monoclinic FeO6Os2 (C2/m, No. 12) was studied in r²SCAN+U, where its largest atomic moment equals 3.93 μB, its magnetisation equals 0.50 T, its size of the spin polarisation at Fermi level equals 12 % and its lead of parallel spins over the best other order equals 78.8 meV per magnetic atom.
Within r²SCAN+U, tetragonal LiO2Y (I4_1/amd, No. 141) is found to have a density of 4.16 g/cm³. Experimentally, LiO2Y (phase not stated) has a density of 4.12 g/cm³.
Within PBE, tetragonal Ge2HoNb2Ru4 (P4/mmm, No. 123) is found to have a shear modulus of 63 GPa and a Young's modulus of 168 GPa.
hexagonal Ag3Ra2Sb3Sr (P6_322, No. 182) (element: Sr) was studied in PBEsol, harmonic, where its lowest optical phonon at Γ (negative if imaginary) by PBEsol equals 39 cm⁻¹, its highest phonon at Γ without the LO shift by PBEsol equals 165 cm⁻¹, its lowest phonon among the waves that double the cell (negative if imaginary) by PBEsol equals 30 cm⁻¹, its most imaginary phonon (negative, or 0 if there is none) by PBEsol equals 0 cm⁻¹, its top of the phonon spectrum by PBEsol equals 165 cm⁻¹ and its mean phonon frequency by PBEsol equals 87 cm⁻¹.
Within PBE, monoclinic Na2O2Sn (C2/m, No. 12) is found to have an energy of formation of -1.40 eV/atom.
Within r²SCAN+rVV10, triclinic Na(HF)2F·H2O (P-1, No. 2) is found to have an energy of formation of -1.81 eV/atom.
orthorhombic Br3CrCs (Cmcm, No. 63) was studied in r²SCAN+rVV10 fit to orders, where its magnon bandwidth by the fit to orders equals 34 meV, its Curie-Weiss temperature by the fit to orders equals -231 K and its magnon speed by the fit to orders equals 14.9 km/s.
orthorhombic C3Mg2 (Pnnm, No. 58) was studied in r2SCAN, where its shear modulus equals 49 GPa and its Young's modulus equals 127 GPa.
Within r2SCAN, Fe4Pt9Au3 (Pm-3m) is found to have a largest atomic moment of 3.57 μB, a magnetisation of 0.00 T, a size of the spin polarisation at Fermi level of 0.0 % and a lead of parallel spins over the best other order of -91.2 meV per magnetic atom.
Within HSE06, cubic RbGeBr3 (Pm-3m) is found to have a theoretical least direct gap of 0.87 eV.
cubic Fe8Ir5Ru3 (Pm-3m, No. 221) was studied in r2SCAN, where its volume equals 13.3 Å³/atom.
Within r2SCAN, HgRh2O4 (Fd-3m) is found to have a volume of 12.4 Å³/atom.
Within PBE, tetragonal MgRbSb (P4/nmm, No. 129) is found to have an energy of formation of -0.58 eV/atom.
CoSbTe (Pmn21) was studied in r²SCAN+rVV10, where its centre of the filled Co d states equals -2.14 eV.
Within HSE06, tetragonal CuFSrTe (P4/nmm, No. 129) is found to have a theoretical band gap of 2.60 eV.
rhombohedral Cs2O5Ti2 (R32, No. 155) was studied in r2SCAN, where its net moment equals 0.00 μB/atom.